Computed values

## [Cr(C3H2O4)(OH)(H2O)3]⁰(aq), octahedral, quartet, ligand bound by 2 carboxyl O; ligand, in any protonation state: malonate
B3LYP-D4/C-PCM with no outer waters results
shortest bond length from Cr to the ligand's carboxyl O: 1.933 Å
longest bond length from Cr to the ligand's carboxyl O: 1.939 Å
bond length from Cr to hydroxide: 1.878 Å
shortest bond length from Cr to water: 2.075 Å
longest bond length from Cr to water: 2.113 Å